formula, case, functional, remark, "core-level Ru 3d5/2 binding energy (from the Fermi level, calibrated to one measured line) [eV]", core-level Ru 3d5/2 binding-energy shift (relative to the substrate's own line) [eV]
clean (0001) surface of ruthenium, "surface Ru atom (bonded to 9 Ru, and to Si of the adsorbate; level with the adsorbate-free surface's top heavy atom) beside the adsorbed product of the step SiCl4 → SiCl3* + Cl*, adsorbed at an areal density of 0.99/nm²", PBEsol ΔSCF on r2SCAN+rVV10 geometries, "its lab check passed, but had no case like this; the product may have lower forms", 279.68, -0.31